Task: estimate the DFT-r2SCAN result for ordered Cu₃In₀.₅Al₀.₅ (space group Pmm2, orthorhombic).
Answer: density of electronic states at εF 0.31 per eV per atom

Task: estimate the DFT-r2SCAN result for Er6Cu16Al7 (space group Fm-3m).
Answer: enthalpy of formation -0.42 eV per atom

Q: What does DFT-HSE06 give for Cs₃Zn₂PaO₆ (space group P3̄m1, trigonal)?
A: The calculated bandgap energy is 3.61 eV.

Task: estimate the DFT-r2SCAN result for FeNiAl₂ (space group Fm3̄m, cubic).
Answer: real part of the dielectric constant at a wavelength of 633 nm -7.5 and optical dielectric constant (imaginary part, 633 nm) 18